Simulation summary

Sr4NdMn5O15 [C2/m] by PBE+U -> volume 11.6 Å^3/atom
Zr2Al [I4/mcm], -0.8% biaxial strain in the (001) plane by PBEsol -> volume 20.3 Å^3/atom
PdNi3Si4 [Pm] by revPBE -> DOS within ~0.2 eV of EF 0.294 states/eV per atom
CoPd5Br2, sheet by HSE06 -> theoretical bandgap 0.00 eV
Ta2NbCN2 [Amm2] by PBE -> volume 11.8 Å^3/atom
YScSi [I4/mmm] by PBE -> volume 22.9 Å^3/atom
SnO2 [Fd-3m] by HSE06 -> theoretical minimum vertical band gap 3.300 eV; vs lab value: SnO2 (P42/mnm): band gap = 3.47 eV (298 K)
Cd2ZnS3 [C2], +2% biaxial strain in the (001) plane by Stillinger-Weber (force field) -> volume 23.6 Å^3/atom